- MoO2Cl2* → MoO2Cl* + Cl* on Mo(110) precovered with 3.6 C2H5/nm², surface cell area 1.12 nm²: harmonic transition-state theory on optB88-vdW//rev-vdW-DF2 (remark: the same calculation in rev-vdW-DF2 missed its lab check on clean surfaces' barriers; it may split as it lands; no saddle, and the path may rise further; may be too fast, as any rise to the separated fragments isn't counted) log10 k_fwd (s⁻¹) at 200 °C 11.3, log10 k_fwd (s⁻¹) at 300 °C 11.6, log10 k_fwd (s⁻¹) at 400 °C 11.8